Within r2SCAN+U, orthorhombic FeSrSi$_2$O$_6$ (C222$_1$) is found to have a density of 3.49 g/cm³ and an energy above competing phases of 24 meV/atom.